According to r2SCAN+rVV10, the reaction Si-H + HBr → Si-Br + H2 of one molecule with one Si-H bond in a-SiCN:H with 39 at.% H (modeled as Si36N22C28H54) (at one 1.5 Å bond picked for a low transition state, with the attacked Si bonded to 1 H, 1 N and 2 C, and the leaving H to 1 Si, before the molecule comes) (remark: the glass is a bond-switching model) has a Bader atomic charge Q of the attacked silicon centre of 2.83 e and a leaving H Bader charge of -0.68 e.
According to r2SCAN+rVV10, the reaction Si-N + H2 → Si-H + H-N of one molecule with one Si-N bond in amorphous SiOCN with 11 at.% H (Si40O40N18C10H14 model) (at one 1.75 Å bond picked for a low product, with the attacked Si bonded to 2 O and 2 N, and the leaving N to 3 Si at angles of 125° and 126° to the bond, in the product) (remark: the glass is a bond-switching model) has a Bader atomic charge Q of the attacked silicon centre of 3.07 e, a leaving N Bader charge of -2.02 e, a net Bader charge on the reacting molecule's attacking H of -0.64 e and a Bader charge on the transferred H atom of 0.48 e.
At the r2SCAN+rVV10 level, the reaction Si-CH3 + NH3 → Si-NH2 + CH4 of one molecule with one Si-CH3 bond in Si27C18O45H54 model of organosilicate glass (SiCOH) with a methyl-to-silicon ratio of 2:3 (at one 1.83 Å bond picked as typical, with the attacked Si bonded to 3 O and 1 C, and the leaving C to 3 H and 1 Si at angles of 108°, 111° and 113° to the bond, with the molecule beside it, before it reacts) (remark: the glass is a bond-switching model) shows a Bader atomic charge Q of the attacked silicon centre of 3.15 e, a leaving C Bader charge of -0.80 e, a Bader charge on the N atom of the molecule of -1.19 e and a Bader charge on the transferred H atom of 0.39 e.
According to r2SCAN+rVV10, the reaction Si-O + HF → Si-F + H-O of one molecule with one Si-O bond in densified amorphous SiO2 (at one 1.65 Å bond picked for a low transition state, with the attacked Si bonded to 4 O, and the leaving O to 2 Si at an angle of 124° to the bond, at the transition state) (remark: the glass is a bond-switching model) has a Bader atomic charge Q of the attacked silicon centre of 3.26 e, a leaving O Bader charge of -1.58 e, a Bader charge on the F atom of the molecule of -0.79 e and a Bader charge on the transferred H atom of 0.71 e.
At the r2SCAN+rVV10 level, the reaction Si-F + NH3 → Si-NH2 + HF of one molecule with one Si-F bond in fluorine-doped silicate glass (SiOF) with 7 at% F (Si36F8O68 supercell) (at one 1.58 Å bond picked for a low transition state, with the attacked Si bonded to F at 1.58, O at 1.60, O at 1.61 and O at 1.62 Å, and the leaving F to Si at 1.58 Å, the 1st of 2 such, at the transition state) (remark: the glass is a bond-switching model; other bonds change too; the highest of 2 saddles) shows a Bader atomic charge Q of the attacked silicon centre of 3.23 e, a leaving F Bader charge of -0.81 e, a Bader charge on the N atom of the molecule of -1.55 e and a Bader charge on the transferred H atom of 0.61 e.
At the r2SCAN+rVV10 level, the reaction Si-CH3 + H2 → Si-H + CH4 of one molecule with one Si-CH3 bond in hydrogenated amorphous silicon carbide (a-SiC:H, 42 at.% H, Si40C44H60 cell) (at one 1.88 Å bond picked for a low transition state and for a low product, with the attacked Si bonded to 2 C and 2 Si, and the leaving C to 3 H and 1 Si at angles of 108°, 109° and 114° to the bond, at the transition state) (remark: the glass is a bond-switching model; other bonds change too) shows a Bader atomic charge Q of the attacked silicon centre of 1.44 e, a leaving C Bader charge of -0.49 e, a net Bader charge on the reacting molecule's attacking H of -0.44 e and a Bader charge on the transferred H atom of 0.10 e.
According to r2SCAN+rVV10, the reaction Si-O + HBr → Si-Br + H-O of one molecule with one Si-O bond in phosphosilicate glass (PSG) with P:Si = 1:8 (Si32P4O74 model) (at one 1.61 Å bond picked as typical, with the attacked Si bonded to 4 O, and the leaving O to 2 Si at an angle of 158° to the bond, with the molecule beside it, before it reacts) (remark: the glass is a bond-switching model) has a Bader atomic charge Q of the attacked silicon centre of 3.28 e, a leaving O Bader charge of -1.64 e, a Bader charge on the Br atom of the molecule of -0.23 e and a Bader charge on the transferred H atom of 0.24 e.
According to r2SCAN+rVV10, the reaction Si-OH + H2 → Si-H + H2O of one molecule with one Si-OH bond in a-SiO2 with OH:Si = 1:6 (Si36O75H6 cell) (at one 1.61 Å bond picked as typical, with the attacked Si bonded to 4 O, and the leaving O to 1 H and 1 Si at an angle of 127° to the bond, in the product) (remark: the glass is a bond-switching model) has a Bader atomic charge Q of the attacked silicon centre of 3.12 e and a net Bader charge on the reacting molecule's attacking H of -0.65 e.
According to r2SCAN+rVV10, the reaction Si-C + HF → Si-F + H-C of one molecule with one Si-C bond in a-SiCN:H with 21 at.% H (modeled as Si46N32C26H28) (at one 1.91 Å bond picked as typical, with the attacked Si bonded to 2 N and 2 C, and the leaving C to 4 Si at angles of 98°, 118° and 137° to the bond, with the molecule beside it, before it reacts) (remark: the glass is a bond-switching model) has a Bader atomic charge Q of the attacked silicon centre of 2.80 e, a leaving C Bader charge of -2.68 e, a Bader charge on the F atom of the molecule of -0.79 e and a Bader charge on the transferred H atom of 0.69 e.
At the r2SCAN+rVV10 level, the reaction Si-C + NH3 → Si-NH2 + H-C of one molecule with one Si-C bond in a-SiOC (9 at.% C, H-free, Si42C10O64 supercell) (at one 1.96 Å bond picked for a low product, with the attacked Si bonded to 3 O and 1 C, and the leaving C to 4 Si at angles of 105°, 106° and 127° to the bond, with the molecule beside it, before it reacts) (remark: the glass is a bond-switching model; other bonds change too) shows a Bader atomic charge Q of the attacked silicon centre of 3.10 e, a leaving C Bader charge of -2.64 e, a Bader charge on the N atom of the molecule of -1.31 e and a Bader charge on the transferred H atom of 0.46 e.
According to r2SCAN+rVV10, the reaction Si-C + H2O → Si-OH + H-C of one molecule with one Si-C bond in amorphous SiBCN with 8 at.% H (Si28B24N54C8H10 model) (at one 1.97 Å bond picked for a low product, with the attacked Si bonded to 3 N and 1 C, and the leaving C to 4 Si at angles of 94°, 115° and 116° to the bond, before the molecule comes) (remark: the glass is a bond-switching model) has a Bader atomic charge Q of the attacked silicon centre of 2.95 e and a leaving C Bader charge of -2.67 e.
According to r2SCAN+rVV10, the reaction Si-N + H2O → Si-OH + H-N of one molecule with one Si-N bond in amorphous Si4O5N2 network (at one 1.75 Å bond picked for a low transition state, with the attacked Si bonded to 2 O and 2 N, and the leaving N to 3 Si at angles of 115° and 129° to the bond, at the transition state) (remark: a learned potential made the glass; the attacked bond doesn't fully break) has a Bader atomic charge Q of the attacked silicon centre of 3.19 e, a leaving N Bader charge of -2.18 e, a Bader charge on the O atom of the molecule of -1.37 e and a Bader charge on the transferred H atom of 0.58 e.
According to r2SCAN+rVV10, the reaction Si-N + H2 → Si-H + H-N of one molecule with one Si-N bond in amorphous Si2N2O network (at one 1.77 Å bond picked for a low transition state, with the attacked Si bonded to 4 N, and the leaving N to 3 Si at angles of 120° and 132° to the bond, at the transition state) (remark: a learned potential made the glass; other bonds change too; the highest of 2 saddles) has a Bader atomic charge Q of the attacked silicon centre of 2.98 e, a leaving N Bader charge of -1.99 e, a net Bader charge on the reacting molecule's attacking H of -0.68 e and a Bader charge on the transferred H atom of 0.44 e.
According to r2SCAN+rVV10, the reaction Si-CH3 + H2 → Si-H + CH4 of one molecule with one Si-CH3 bond in organosilicate glass (SiCOH) with one methyl group to each Si (modelled as Si22C22O33H66) (at one 1.84 Å bond picked as typical, with the attacked Si bonded to 3 O and 1 C, and the leaving C to 3 H and 1 Si at angles of 110°, 111° and 113° to the bond, at the transition state) (remark: the glass is a bond-switching model; other bonds change too) has a Bader atomic charge Q of the attacked silicon centre of 3.19 e, a leaving C Bader charge of -0.51 e, a net Bader charge on the reacting molecule's attacking H of -0.52 e and a Bader charge on the transferred H atom of 0.10 e.
According to r2SCAN+rVV10, the reaction Si-O + HF → Si-F + H-O of one molecule with one Si-O bond in organosilicate glass (SiCOH) with one methyl group to three Si (modelled as Si30C10O55H30) (at one 1.6 Å bond picked as typical, with the attacked Si bonded to 4 O, and the leaving O to 2 Si at an angle of 164° to the bond, before the molecule comes) (remark: the glass is a bond-switching model) has a Bader atomic charge Q of the attacked silicon centre of 3.28 e and a leaving O Bader charge of -1.64 e.
According to r2SCAN+rVV10, the reaction Si-N + H2 → Si-H + H-N of one molecule with one Si-N bond in hydrogenated amorphous silicon nitride (SiN:H) with 20% H (modelled as Si44N62H26) (at one 1.88 Å bond picked for a low transition state, with the attacked Si bonded to 4 N, and the leaving N to 3 Si at angles of 119° and 129° to the bond, at the transition state) (remark: the glass is a bond-switching model) has a Bader atomic charge Q of the attacked silicon centre of 3.04 e, a leaving N Bader charge of -2.19 e, a net Bader charge on the reacting molecule's attacking H of -0.08 e and a Bader charge on the transferred H atom of -0.02 e.
At the r2SCAN+rVV10 level, the reaction Si-O + H2O → Si-OH + H-O of one molecule with one Si-O bond in a-SiOₓ (x = 1.5, Si44O66 model) (at one 1.6 Å bond picked as typical, with the attacked Si bonded to 4 O, and the leaving O to 2 Si at an angle of 156° to the bond, before the molecule comes) (remark: the glass is a bond-switching model) shows a Bader atomic charge Q of the attacked silicon centre of 3.27 e and a leaving O Bader charge of -1.64 e.
At the r2SCAN+rVV10 level, the reaction Si-C + NH3 → Si-NH2 + H-C of one molecule with one Si-C bond in organosilicate glass (SiCOH) with CH2 as a quarter of its bridges (modelled as Si32C16O48H32) (at one 1.87 Å bond picked as typical, with the attacked Si bonded to 2 O and 2 C, and the leaving C to 2 H and 2 Si at angles of 108°, 108° and 120° to the bond, in the product) (remark: the glass is a bond-switching model) shows a Bader atomic charge Q of the attacked silicon centre of 3.14 e, a leaving C Bader charge of -0.74 e, a Bader charge on the N atom of the molecule of -1.62 e and a Bader charge on the transferred H atom of 0.05 e.
At the r2SCAN+rVV10 level, the reaction Si-O + HF → Si-F + H-O of one molecule with one Si-O bond in amorphous Zn2SiO4 (at one 1.63 Å bond picked as typical, with the attacked Si bonded to 4 O, and the leaving O to 1 Si and 2 Zn at angles of 122° and 129° to the bond, with the molecule beside it, before it reacts) (remark: a learned potential made the glass; other bonds change too; the molecule is no longer intact at the start) shows a Bader atomic charge Q of the attacked silicon centre of 3.24 e, a leaving O Bader charge of -1.38 e, a Bader charge on the F atom of the molecule of -0.84 e and a Bader charge on the transferred H atom of 0.63 e.
According to r2SCAN+rVV10, the reaction Si-H + H2O → Si-OH + H2 of one molecule with one Si-H bond in Si-rich a-SiN:H with 13 at.% H (Si52N56H16 model) (at one 1.48 Å bond picked as typical, with the attacked Si bonded to 1 H, 2 N and 1 Si, and the leaving H to 1 Si, at the transition state) (remark: the glass is a bond-switching model) has a Bader atomic charge Q of the attacked silicon centre of 2.36 e, a leaving H Bader charge of -0.50 e, a Bader charge on the O atom of the molecule of -1.40 e and a Bader charge on the transferred H atom of 0.43 e.